Simulation summary

Within DFT (r2SCAN), Sr2Pt3GeSi4 (P-4m2) is found to have a real permittivity ε′ at 633 nm of -7.8 and an imaginary permittivity ε″ at 633 nm of 16.
Cu3 Mg1 Te4 (P-43m, no. 215) was studied in DFT (r2SCAN), where its real permittivity ε′ at 633 nm equals -2.4 and its imaginary permittivity ε″ at 633 nm equals 1.5.
Si1 Ta4 Zn1 (P4/mcc, no. 124) was studied in DFT (r2SCAN), where its real permittivity ε′ at 633 nm equals 4.5 and its imaginary permittivity ε″ at 633 nm equals 24.
Within DFT (r2SCAN), Sc2MnCo2 (Immm) is found to have a real permittivity ε′ at 633 nm of 3.0 and an imaginary permittivity ε″ at 633 nm of 23.
Within DFT (r2SCAN), Au2 Ge4 La3 Rh2 (Immm, no. 71) is found to have a real permittivity ε′ at 633 nm of 4.4 and an imaginary permittivity ε″ at 633 nm of 16.
Ir2 Sc7 Se2 (Imm2, no. 44) was studied in DFT (r2SCAN), where its real permittivity ε′ at 633 nm equals 1.6 and its imaginary permittivity ε″ at 633 nm equals 13.
PtRh2S4 (Fd-3m) was studied in DFT (r2SCAN), where its real permittivity ε′ at 633 nm equals 8.9 and its imaginary permittivity ε″ at 633 nm equals 19.
Al2 Au6 Ge1 (C2/m, no. 12) was studied in DFT (r2SCAN), where its real permittivity ε′ at 633 nm equals -18 and its imaginary permittivity ε″ at 633 nm equals 20.
Within DFT (r2SCAN), Ge1 Nb2 V3 (R-3m, no. 166) is found to have a real permittivity ε′ at 633 nm of -0.50 and an imaginary permittivity ε″ at 633 nm of 34.
Mg2 Ni1 Sc2 (I4/mmm, no. 139) was studied in DFT (r2SCAN), where its real permittivity ε′ at 633 nm equals -6.4 and its imaginary permittivity ε″ at 633 nm equals 17.
Co2 In1 Ti3 (P4/mmm, no. 123) was studied in DFT (r2SCAN), where its real permittivity ε′ at 633 nm equals 9.7 and its imaginary permittivity ε″ at 633 nm equals 19.
Mg1 P1 Pd6 (R-3, no. 148) was studied in DFT (r2SCAN), where its real permittivity ε′ at 633 nm equals -4.8 and its imaginary permittivity ε″ at 633 nm equals 16.
Ta3B2 (P4/mbm) was studied in DFT (r2SCAN), where its real permittivity ε′ at 633 nm equals 4.4 and its imaginary permittivity ε″ at 633 nm equals 22.
Al1 Cu6 (R-3, no. 148) was studied in DFT (r2SCAN), where its real permittivity ε′ at 633 nm equals -13 and its imaginary permittivity ε″ at 633 nm equals 5.8.
Within DFT (r2SCAN), tetragonal europium titanate is found to have a real permittivity ε′ at 633 nm of 2.6 and an imaginary permittivity ε″ at 633 nm of 1.4.
Within DFT (r2SCAN), Hf4MnIr3 (I4/mmm) is found to have a real permittivity ε′ at 633 nm of 8.3 and an imaginary permittivity ε″ at 633 nm of 22.